Calculated properties

## 0.6 µm of GaAs, doped to 1e15 cm⁻³
band-to-band tunnelling in the simulated diode, from HSE06-matched PBE bands results
log₁₀ J_tun at breakdown: -11.5 A/cm²

## 7-µm-thick 3C-SiC drift layer with a doping concentration of 1 × 10¹⁶ cm⁻³
VASP (mBJ) results
remark: an upper limit
log₁₀ J_tun at breakdown: -20 A/cm²

## layer of sphalerite-structure BP 20 micrometres thick containing 2 × 10¹⁵ dopants per cubic centimetre
Band-to-band tunnelling model with HSE06 gap and PBE momentum matrix elements results
remark: an upper limit
log₁₀ J_tun at breakdown: -20 A/cm²

## Ga₂AsP (1.5 µm, 1e15 cm⁻³ doping)
band-to-band tunnelling in the simulated diode, from HSE06-matched PBE bands results
remark: an upper limit
log₁₀ J_tun at breakdown: -20 A/cm²

## 4H-C layer with a thickness of 10 µm and a doping concentration of 2×10¹⁵ cm⁻³
VASP (PBE) results
remark: an upper limit
log₁₀ J_tun at breakdown: -20 A/cm²